Computed values

Task: estimate the hybrid DFT (HSE06) result for Te on In's site in amorphous InGaZnO4 (mean over sites) (remark: this method failed its lab check; a learned potential made the glass).
Answer: transition level above valence band (+3/+2) 1.84 eV, transition level below conduction band (+3/+2) 0.85 eV, transition level above valence band (+2/+1) 0.91 eV, transition level below conduction band (+2/+1) 1.78 eV, transition level above valence band (+3/+1) 1.37 eV and transition level below conduction band (+3/+1) 1.32 eV

Task: estimate the r²SCAN+rVV10 result for Ta$_{0.95}$Al$_{0.05}$O$_{2.45}$ glass (remark: a learned potential made the glass).
Answer: mean Born charge (Al) 3.37 e, mean Born charge (O) -2.49 e and mean Born charge (Ta) 6.25 e

Task: estimate the DFT (r2SCAN) result for W$_{0.56}$Cu$_{0.39}$P$_{0.05}$ glass (remark: a learned potential made the glass; some cells are partly ordered).
Answer: Kubo-Greenwood resistivity at 300 K 157 μΩ cm

Q: What does r²SCAN+rVV10 give for amorphous Ge35Te44Se21 (remark: a learned potential made the glass; this method failed its lab check; its conductivities tend to be low)?
A: The Allen-Feldman thermal conductivity (600 K) is 0.140 W/(m K).